{"compound": "a-InGaO (In:Ga = 3:1)", "system": "In atom (bonded to 6 O; 3.90 Å from the defect) at interstitial H (charge +1; as a hydroxyl; nearest metals In at 2.7 Å, In at 2.7 Å, In at 2.8 Å, Ga at 3.1 Å and In at 3.5 Å)", "method": "DFT (r2SCAN)", "remark": "not checked against measurements; a learned potential made the glass; without the cell's charged background, about 0.2 eV higher per unit of positive charge; with the core hole its sign may differ", "In 1s BE shift (initial state only) vs. mean In BE of the defect-free film [eV]": -0.03, "ΔEB(In 1s, initial state) with respect to the same site in the defect-free cell [eV]": 0.05}
{"compound": "amorphous In-Ga oxide (In:Ga = 1:5)", "system": "In atom (bonded to 6 O; 3.57 Å from the defect) at interstitial H (charge -1; as H on metal; nearest metals Ga at 1.5 Å, Ga at 2.7 Å, Ga at 2.8 Å, Ga at 2.9 Å and Ga at 3.1 Å)", "method": "DFT (r2SCAN)", "remark": "not checked against measurements; a learned potential made the glass; usually not the lowest form at this charge; without the cell's charged background, about 0.2 eV higher per unit of positive charge; with the core hole its sign may differ", "In 1s BE shift (initial state only) vs. mean In BE of the defect-free film [eV]": 0.17, "ΔEB(In 1s, initial state) with respect to the same site in the defect-free cell [eV]": 0.02}
{"compound": "amorphous In-Zn oxide (In:Zn = 1:2)", "system": "In atom (bonded to 6 O; 3.76 Å from the defect) at an O vacancy holding two H (charge +2; as one H on metal and a hydroxyl; the missing O was bonded to 1 In and 3 Zn; nearest metals Zn at 1.9 Å, Zn at 2.0 Å, In at 2.2 Å, Zn at 2.2 Å and Zn at 2.8 Å)", "method": "DFT (r2SCAN)", "remark": "not checked against measurements; a learned potential made the glass; without the cell's charged background, about 0.2 eV higher per unit of positive charge; with the core hole its sign may differ", "In 1s BE shift (initial state only) vs. mean In BE of the defect-free film [eV]": 0.03, "ΔEB(In 1s, initial state) with respect to the same site in the defect-free cell [eV]": -0.02}
{"compound": "amorphous In-Ga-Zn oxide (In:Ga:Zn = 5:1:3)", "system": "In atom (bonded to 5 O; 3.89 Å from the defect) at an O vacancy with one H 3.8 Å away (charge -1; as H on metal; the missing O was bonded to 1 Ga and 2 Zn; the metals nearest to the vacant site are In at 1.6 Å, In at 1.8 Å, Zn at 1.9 Å, Zn at 3.5 Å and In at 3.6 Å)", "method": "DFT (r2SCAN)", "remark": "not checked against measurements; a learned potential made the glass; it may ionize in a larger cell; metals trap two of the electrons, and in HSE06 such forms are almost never as stable as charge +1; without the cell's charged background, about 0.2 eV higher per unit of positive charge; with the core hole its sign may differ", "In 1s BE shift (initial state only) vs. mean In BE of the defect-free film [eV]": 0.14, "ΔEB(In 1s, initial state) with respect to the same site in the defect-free cell [eV]": -0.08}
{"compound": "InGaZnO4 (amorphous, low density, 5.53 g/cm³)", "system": "In atom (neighbours O at 2.07, 2.08, 2.09, 2.11 and 2.20 Å; nearest metal In at 2.98 Å; 2.6 Å from the defect) at interstitial H (charge +1; as a hydroxyl; nearest metals In at 2.5 Å, In at 2.6 Å, Ga at 2.9 Å, In at 3.2 Å and In at 3.5 Å)", "method": "DFT (r2SCAN)", "remark": "not checked against measurements; a learned potential made the glass; without the cell's charged background, about 0.2 eV higher per unit of positive charge; with the core hole its sign may differ", "In 1s BE shift (initial state only) vs. mean In BE of the defect-free film [eV]": 0.39, "ΔEB(In 1s, initial state) with respect to the same site in the defect-free cell [eV]": 0.33}
{"compound": "a-InZnO (In:Zn = 2:1)", "system": "In atom (bonded to 5 O; 3.99 Å from the defect) at interstitial H (charge +1; as a hydroxyl; nearest metals Zn at 2.4 Å, In at 2.5 Å, In at 2.6 Å, In at 2.7 Å and Zn at 2.8 Å)", "method": "DFT (r2SCAN)", "remark": "not checked against measurements; a learned potential made the glass; without the cell's charged background, about 0.2 eV higher per unit of positive charge; with the core hole its sign may differ", "In 1s BE shift (initial state only) vs. mean In BE of the defect-free film [eV]": -0.22, "ΔEB(In 1s, initial state) with respect to the same site in the defect-free cell [eV]": 0.04}
{"compound": "amorphous In-Ga-Zn-O (In:Ga:Zn = 5:1:6)", "system": "In atom (bonded to 5 O; 3.84 Å from the defect) at an O vacancy holding one H (charge +1; as H on metal; the missing O was bonded to 4 Zn; nearest metals Zn at 1.9 Å, Zn at 1.9 Å, Zn at 1.9 Å, Zn at 2.2 Å and Ga at 3.4 Å)", "method": "DFT (r2SCAN)", "remark": "not checked against measurements; a learned potential made the glass; without the cell's charged background, about 0.2 eV higher per unit of positive charge; with the core hole its sign may differ", "In 1s BE shift (initial state only) vs. mean In BE of the defect-free film [eV]": 0.45, "ΔEB(In 1s, initial state) with respect to the same site in the defect-free cell [eV]": 0.03}
{"compound": "amorphous In-Ga-Zn-O (In:Ga:Zn = 2:1:2)", "system": "In atom (bonded to 4 O; 3.92 Å from the defect) at interstitial H (charge +1; as a hydroxyl; nearest metals Zn at 2.5 Å, In at 2.6 Å, In at 2.7 Å, Zn at 2.9 Å and In at 3.1 Å)", "method": "DFT (r2SCAN)", "remark": "not checked against measurements; a learned potential made the glass; without the cell's charged background, about 0.2 eV higher per unit of positive charge; with the core hole its sign may differ", "In 1s BE shift (initial state only) vs. mean In BE of the defect-free film [eV]": 0.08, "ΔEB(In 1s, initial state) with respect to the same site in the defect-free cell [eV]": -0.08}
{"compound": "amorphous In-Zn oxide (In:Zn = 5:1)", "system": "In atom (bonded to 5 O; 3.56 Å from the defect) at an O vacancy holding one H (charge +1; as H on metal; the missing O was bonded to 3 In; nearest metals In at 1.9 Å, In at 2.0 Å, In at 2.1 Å, In at 3.6 Å and In at 3.7 Å)", "method": "DFT (r2SCAN)", "remark": "not checked against measurements; a learned potential made the glass; without the cell's charged background, about 0.2 eV higher per unit of positive charge; with the core hole its sign may differ", "In 1s BE shift (initial state only) vs. mean In BE of the defect-free film [eV]": 0.44, "ΔEB(In 1s, initial state) with respect to the same site in the defect-free cell [eV]": 0.03}
{"compound": "amorphous In-Ga-Zn-O (In:Ga:Zn = 2:3:1)", "system": "In atom (bonded to 5 O; 3.22 Å from the defect) at interstitial H (charge +1; as a hydroxyl; nearest metals Ga at 2.3 Å, Zn at 2.5 Å, In at 2.6 Å, Ga at 3.0 Å and In at 3.2 Å)", "method": "DFT (r2SCAN)", "remark": "not checked against measurements; a learned potential made the glass; without the cell's charged background, about 0.2 eV higher per unit of positive charge; with the core hole its sign may differ", "In 1s BE shift (initial state only) vs. mean In BE of the defect-free film [eV]": 0.35, "ΔEB(In 1s, initial state) with respect to the same site in the defect-free cell [eV]": 0.16}
{"compound": "amorphous In-Ga-Zn-O (In:Ga:Zn = 3:1:1)", "system": "In atom (bonded to 5 O; 3.36 Å from the defect) at an O vacancy (charge +2; the missing O was bonded to 2 In and 1 Ga; nearest metals Ga at 1.8 Å, In at 2.0 Å, In at 2.5 Å, In at 3.4 Å and Zn at 3.5 Å)", "method": "DFT (r2SCAN)", "remark": "not checked against measurements; a learned potential made the glass; includes a lasting rearrangement of the glass; without the cell's charged background, about 0.2 eV higher per unit of positive charge; with the core hole its sign may differ", "In 1s BE shift (initial state only) vs. mean In BE of the defect-free film [eV]": 0.64, "ΔEB(In 1s, initial state) with respect to the same site in the defect-free cell [eV]": 0.33}
{"compound": "a-InZnO (In:Zn = 1:1)", "system": "In atom (with a share of the trapped electrons; neighbours O at 2.13, 2.15, 2.23 and 2.28 Å; nearest metal Zn at 2.61 Å; 4.44 Å from the defect) at interstitial H (charge -1; as a hydroxyl; nearest metals Zn at 2.3 Å, In at 2.5 Å, Zn at 2.5 Å, Zn at 2.7 Å and In at 3.0 Å)", "method": "DFT (r2SCAN)", "remark": "not checked against measurements; a learned potential made the glass; it may ionize in a larger cell; metals trap two of the electrons, and in HSE06 such forms are almost never as stable as charge +1; includes a lasting rearrangement of the glass; without the cell's charged background, about 0.2 eV higher per unit of positive charge; with the core hole its sign may differ", "In 1s BE shift (initial state only) vs. mean In BE of the defect-free film [eV]": 0.03, "ΔEB(In 1s, initial state) with respect to the same site in the defect-free cell [eV]": 0.31}
{"compound": "amorphous In-Ga oxide (In:Ga = 1:2)", "system": "In atom (bonded to 6 O; to 5 O without the defect; 2.77 Å from the defect) at an O vacancy (charge +2; the missing O was bonded to 2 Ga; nearest metals Ga at 1.9 Å, Ga at 2.7 Å, Ga at 2.8 Å, In at 2.8 Å and Ga at 3.1 Å)", "method": "DFT (r2SCAN)", "remark": "not checked against measurements; a learned potential made the glass; without the cell's charged background, about 0.2 eV higher per unit of positive charge; with the core hole its sign may differ", "In 1s BE shift (initial state only) vs. mean In BE of the defect-free film [eV]": -0.20, "ΔEB(In 1s, initial state) with respect to the same site in the defect-free cell [eV]": -0.14}
{"compound": "a-InGaO (In:Ga = 2:1)", "system": "In atom (neighbours O at 2.09, 2.11, 2.15, 2.16, 2.24 and 2.34 Å; nearest metal Ga at 3.10 Å), pristine, quenched model 5", "method": "DFT (r2SCAN)", "remark": "not checked against measurements; a learned potential made the glass", "In 1s BE shift (initial state only) vs. mean In BE of the defect-free film [eV]": -0.32}
{"compound": "amorphous In-Ga-Zn-O (In:Ga:Zn = 4:1:1)", "system": "In atom (bonded to 6 O; 3.83 Å from the defect) at an O vacancy (charge +2; the missing O was bonded to 3 In and 2 Zn; nearest metals In at 2.3 Å, Zn at 2.5 Å, In at 2.5 Å, Zn at 2.5 Å and In at 2.6 Å)", "method": "DFT (r2SCAN)", "remark": "not checked against measurements; a learned potential made the glass; includes a lasting rearrangement of the glass; without the cell's charged background, about 0.2 eV higher per unit of positive charge; with the core hole its sign may differ", "In 1s BE shift (initial state only) vs. mean In BE of the defect-free film [eV]": -0.05, "ΔEB(In 1s, initial state) with respect to the same site in the defect-free cell [eV]": 0.12}
{"compound": "amorphous In-Ga-Zn-O (In:Ga:Zn = 2:1:3)", "system": "In atom (bonded to 5 O; 3.05 Å from the defect) at an O vacancy (charge +2; the missing O was bonded to 2 In and 1 Zn; nearest metals Zn at 2.3 Å, In at 2.3 Å, In at 2.8 Å, In at 3.1 Å and In at 3.2 Å)", "method": "DFT (r2SCAN)", "remark": "not checked against measurements; a learned potential made the glass; without the cell's charged background, about 0.2 eV higher per unit of positive charge; with the core hole its sign may differ", "In 1s BE shift (initial state only) vs. mean In BE of the defect-free film [eV]": -0.25, "ΔEB(In 1s, initial state) with respect to the same site in the defect-free cell [eV]": -0.03}
{"compound": "amorphous In-Ga-Zn-O (In:Ga:Zn = 10:1:1)", "system": "In atom (neighbours O at 2.07, 2.12, 2.15 and 2.16 Å; H at 1.89 Å; nearest metal In at 3.30 Å; 1.9 Å from the defect) at an O vacancy holding one H (charge -1; as H on metal; the missing O was bonded to 3 In and 1 Ga; nearest metals In at 1.8 Å, Ga at 1.9 Å, In at 2.4 Å, In at 2.8 Å and In at 3.4 Å)", "method": "DFT (r2SCAN)", "remark": "not checked against measurements; a learned potential made the glass; it may ionize in a larger cell; metals trap two of the electrons, and in HSE06 such forms are almost never as stable as charge +1; without the cell's charged background, about 0.2 eV higher per unit of positive charge; with the core hole its sign may differ", "In 1s BE shift (initial state only) vs. mean In BE of the defect-free film [eV]": 0.01, "ΔEB(In 1s, initial state) with respect to the same site in the defect-free cell [eV]": 0.03}
{"compound": "a-InGaO (In:Ga = 1:1)", "system": "In atom (with a share of the trapped electrons; neighbours O at 2.02, 2.09 and 2.23 Å; nearest metal Ga at 2.69 Å; 1.57 Å from the defect) at an O vacancy holding one H (charge -1; as H on metal; the missing O was bonded to 3 In and 1 Ga; nearest metals In at 1.6 Å, Ga at 1.7 Å, In at 2.4 Å, In at 2.4 Å and Ga at 3.6 Å)", "method": "DFT (r2SCAN)", "remark": "not checked against measurements; a learned potential made the glass; metals trap two of the electrons, and in HSE06 such forms are almost never as stable as charge +1; without the cell's charged background, about 0.2 eV higher per unit of positive charge; with the core hole its sign may differ", "In 1s BE shift (initial state only) vs. mean In BE of the defect-free film [eV]": 0.38, "ΔEB(In 1s, initial state) with respect to the same site in the defect-free cell [eV]": 0.17}
{"compound": "amorphous In-Ga-Zn-O (In:Ga:Zn = 3:2:1)", "system": "In atom (bonded to 5 O; 3.74 Å from the defect) at an O vacancy (charge 0; the missing O was bonded to 3 In and 1 Ga; nearest metals In at 1.9 Å, In at 2.1 Å, In at 2.4 Å, Ga at 2.4 Å and Ga at 3.7 Å)", "method": "DFT (r2SCAN)", "remark": "not checked against measurements; a learned potential made the glass; it may ionize in a larger cell; with the core hole its sign may differ", "In 1s BE shift (initial state only) vs. mean In BE of the defect-free film [eV]": -0.22, "ΔEB(In 1s, initial state) with respect to the same site in the defect-free cell [eV]": -0.10}
{"compound": "amorphous In-Ga-Zn-O (In:Ga:Zn = 1:1:2)", "system": "In atom (bonded to 5 O; 3.57 Å from the defect) at an O vacancy (charge +2; the missing O was bonded to 4 Zn; nearest metals Zn at 1.9 Å, Zn at 2.2 Å, Zn at 2.4 Å, Zn at 2.7 Å and Zn at 2.9 Å)", "method": "DFT (r2SCAN)", "remark": "not checked against measurements; a learned potential made the glass; without the cell's charged background, about 0.2 eV higher per unit of positive charge; with the core hole its sign may differ", "In 1s BE shift (initial state only) vs. mean In BE of the defect-free film [eV]": 0.31, "ΔEB(In 1s, initial state) with respect to the same site in the defect-free cell [eV]": 0.02}
{"compound": "a-In2O3", "system": "In atom (bonded to 6 O; 3.66 Å from the defect) at an O vacancy (charge +2; the missing O was bonded to 4 In; nearest metals In at 2.3 Å, In at 2.5 Å, In at 2.5 Å, In at 2.7 Å and In at 3.7 Å)", "method": "DFT (r2SCAN)", "remark": "not checked against measurements; a learned potential made the glass; without the cell's charged background, about 0.2 eV higher per unit of positive charge; with the core hole its sign may differ", "In 1s BE shift (initial state only) vs. mean In BE of the defect-free film [eV]": -0.13, "ΔEB(In 1s, initial state) with respect to the same site in the defect-free cell [eV]": 0.11}
{"compound": "amorphous In-Zn oxide (In:Zn = 1:5)", "system": "In atom (bonded to 5 O; 3.17 Å from the defect) at interstitial H (charge +1; as a hydroxyl; nearest metals Zn at 2.3 Å, Zn at 2.4 Å, Zn at 2.5 Å, Zn at 2.6 Å and Zn at 3.1 Å)", "method": "DFT (r2SCAN)", "remark": "not checked against measurements; a learned potential made the glass; without the cell's charged background, about 0.2 eV higher per unit of positive charge; with the core hole its sign may differ", "In 1s BE shift (initial state only) vs. mean In BE of the defect-free film [eV]": 0.21, "ΔEB(In 1s, initial state) with respect to the same site in the defect-free cell [eV]": 0.01}
{"compound": "a-InZnO (In:Zn = 1:3)", "system": "In atom (with a share of the trapped electrons; neighbours O at 2.09, 2.14, 2.15 and 2.23 Å; nearest metal Zn at 2.81 Å; 1.99 Å from the defect) at an O vacancy with one H 2.1 Å away (charge -1; as H on metal; the missing O was bonded to 2 In and 2 Zn; the metals nearest to the vacant site are Zn at 1.7 Å, In at 2.0 Å, Zn at 2.3 Å, In at 2.6 Å and Zn at 2.6 Å)", "method": "DFT (r2SCAN)", "remark": "not checked against measurements; a learned potential made the glass; it may ionize in a larger cell; metals trap two of the electrons, and in HSE06 such forms are almost never as stable as charge +1; without the cell's charged background, about 0.2 eV higher per unit of positive charge; with the core hole its sign may differ", "In 1s BE shift (initial state only) vs. mean In BE of the defect-free film [eV]": 0.09, "ΔEB(In 1s, initial state) with respect to the same site in the defect-free cell [eV]": 0.22}